Calculated properties

We ran PBE on a neutral missing P atom ($\mathrm{v_{P}}$) in InGaPSb [P222$_{1}$] (32-atom cell, μ$_{i}$ = μ$_{i}$(pure element)) (remark: doubtful) and found that its E$_{f}$ is 1.90 eV.
When a neutral N vacancy (site 3 of 4) in YSc2N3 [C2/m] (24-atom cell, from the pure elements) is calculated with PET-OMat-S+D3(BJ) (machine-learned potential), the E$_{f}$ is 3.79 eV.
We ran r2SCAN on a neutral missing Nb atom ($\mathrm{v_{Nb}}$) in Li$_{2}$TaNbO$_{6}$ [R3] (40-atom cell, μ$_{i}$ = μ$_{i}$(pure element)) (remark: doubtful: it includes the strain energy of another functional's geometry) and found that its E$_{f}$ is 18.24 eV.
When a neutral missing Cd atom ($\mathrm{v_{Cd}}$) in MgCdSSe [P3m1] (36-atom cell, μ$_{i}$ = μ$_{i}$(pure element)) is calculated with r2SCAN, the E$_{f}$ is 3.93 eV.
When a neutral Al self-interstitial ($\mathrm{Al_{i}}$) in Al [Fm$\bar{3}$m] (27-atom cell, μ$_{i}$ = μ$_{i}$(pure element)) is calculated with EAM (force field), the E$_{f}$ is 3.60 eV.
When a neutral missing O atom ($\mathrm{v_{O}}$) in α-SnO (-0.75% biaxial (001) strain, 32-atom supercell, O-rich conditions) is calculated with MACE-MPA-0 (machine-learned potential) (remark: doubtful: it includes the strain energy of another functional's geometry), the E$_{f}$ is 3.78 eV.
When a neutral P vacancy (next to 3 Al and 1 In) in CuPt-ordered InAlP2 [R3m] (28-atom cell, from the pure elements) is calculated with BLYP (remark: doubtful: it includes the strain energy of another functional's geometry), the E$_{f}$ is 3.35 eV.
We ran LDA on a neutral Ti antisite on the In site ($\mathrm{Ti_{In}}$) in Ti$_{4}$InAlC$_{2}$ [P$\bar{6}$m2] (-1.5% biaxial (0001) strain, 32-atom supercell, elemental reference states) (remark: doubtful: it includes the strain energy of another functional's geometry) and found that its E$_{f}$ is 1.19 eV.
When a neutral Mo antisite on the Pt site ($\mathrm{Mo_{Pt}}$) in MoPt [P$\bar{6}$m2] (-1% biaxial (0001) strain, 36-atom supercell, Pt-rich conditions) is calculated with PBE (remark: doubtful: it includes the strain energy of another functional's geometry), the E$_{f}$ is 0.57 eV.
When a neutral single vacancy ($\mathrm{v_{Li}}$) (site 2 of 2) in 9R Li (48-atom cell, μ$_{i}$ = μ$_{i}$(pure element)) is calculated with MACE-MPA-0 (machine-learned potential), the E$_{f}$ is 0.59 eV.
We ran r2SCAN on neutral H in an interstitial position ($\mathrm{H_{i}}$) in VNbCN [P3m1] (-1.5% biaxial (0001) strain, 36-atom supercell, elemental reference states) (remark: doubtful: it includes the strain energy of another functional's geometry) and found that its E$_{f}$ is 1.27 eV.
When a neutral missing S atom ($\mathrm{v_{S}}$) in ZrSiS [P4/nmm] (24-atom cell, μ$_{i}$ = μ$_{i}$(pure element)) is calculated with PBEsol (remark: doubtful: it includes the strain energy of another functional's geometry), the E$_{f}$ is 3.50 eV.
When a neutral missing N atom ($\mathrm{v_{N}}$) (site 4 of 8) in SiGe$_{5}$N$_{8}$ [Pm] (28-atom cell, μ$_{i}$ = μ$_{i}$(pure element)) is calculated with r2SCAN (remark: doubtful: it includes the strain energy of another functional's geometry), the E$_{f}$ is 3.02 eV.
We ran SCAN on a neutral Al antisite on the Zn site ($\mathrm{Al_{Zn}}$) in ZnAl$_{2}$O$_{4}$ spinel (28-atom cell, μ$_{i}$ = μ$_{i}$(pure element)) (remark: doubtful: it includes the strain energy of another functional's geometry) and found that its E$_{f}$ is -0.14 eV.
We ran MACE-MPA-0 (machine-learned potential) on a neutral missing O atom ($\mathrm{v_{O}}$) (6-fold site) in antiferrodistortive SrTiO$_{3}$ (40-atom cell, μ$_{i}$ = μ$_{i}$(pure element)) (remark: doubtful) and found that its E$_{f}$ is 4.76 eV.
We ran r2SCAN+D3(BJ) on a neutral missing In atom ($\mathrm{v_{In}}$) (site 1 of 2) in In$_{2}$GaAlP$_{4}$ [I$\bar{4}$] (32-atom cell, μ$_{i}$ = μ$_{i}$(pure element)) (remark: doubtful: it includes the strain energy of another functional's geometry) and found that its E$_{f}$ is 4.77 eV.